First-principles data

Calculations on a thin (100)-oriented layer of Li5CuO4 (approximately 10 Å thick, indexed in the ordered unit cell, with K on the outermost Li sites) with r²SCAN yield an E_vac − E_CBM of 0.67 eV.
Calculations on the (100) face of barium thioaluminate in I422 (t_film = 15.3 Å) with BEEF-vdW yield an E_vac − E_CBM of 3.18 eV.
Calculations on the (100) surface of BZrN2Cl in I-4m2 (7.8 Å film) with HSE06@PBE yield an E_vac − E_CBM of 3.31 eV.
With HSE06, we obtain for the (101) face of lithium oxide in P4_2/mnm (t_film = 10.0 Å) an E_vac − E_CBM of 0.83 eV.